Computed values

As2Te3, ultrathin sheet, +1.2% biaxial strain in its plane
functional: DFT-PBE
hole mass (harmonic mean over directions): 0.417 m_e
energy relative to the unstrained cell: 1.288 meV/atom
mean in-plane stress, positive in tension: 0.524 N/m

Sr2BiNbO6 in Pmm2, on the lattice of Ba2BiNbO6
functional: DFT-PBE
remark: doubtful
hole mass (harmonic mean over directions): 0.966 m_e

AlBN2 in P-4m2, -2% biaxial strain in the (100) plane
functional: PBEsol+D3
remark: doubtful
hole mass (harmonic mean over directions): 0.743 m_e

ZrSiC2 in P6_3mc
functional: DFT-PBE
hole mass (harmonic mean over directions): 0.751 m_e

SnZnSSe in P-6m2
functional: DFT (LDA)
hole mass (harmonic mean over directions): 1.032 m_e

Rb2K3Cl5 in C2/m, +1.2% biaxial strain in the (010) plane
functional: DFT-PBEsol
remark: doubtful
hole mass (harmonic mean over directions): 1.367 m_e

Ta3SbO10 in Pmm2
functional: PBE+U
hole mass (harmonic mean over directions): 1.832 m_e

RbKNb2O6 in P4/mmm, -0.8% uniaxial strain along [001]
functional: DFT-PBEsol
remark: doubtful
hole mass (harmonic mean over directions): 1.412 m_e

GeSbSe in Pnna
functional: PBE+D3(BJ)
remark: doubtful
hole mass (harmonic mean over directions): 0.410 m_e

Sn4S7Se in P3m1
functional: r²SCAN+D3(BJ)
hole mass (harmonic mean over directions): 0.563 m_e

Ba2BiNbO6 in I4/m
functional: DFT-PBE
hole mass (harmonic mean over directions): 0.376 m_e

GeBi2Te4, ultrathin sheet, +2% uniaxial strain along a shortest lattice vector, other dimensions held
functional: SCAN
hole mass (harmonic mean over directions): 0.524 m_e